Computed values

Crystal  Method  Remark  Result
single-layer HfSe₂/Cr (110)  r2SCAN+rVV10 with HSE06 band edges  the sheet didn't stay whole; this method failed a lab check: a barrier's change between two contacts, against spectra  electron barrier 0.516 eV; hole barrier 0.620 eV
tetragonal Ba₂ZnN₂ (101) covered by trigonal HfS₂ (0001)  r2SCAN+rVV10  -  work of separation 0.720 J/m²; shortest distance across 3.20 Å; interface dipole 3.83 eV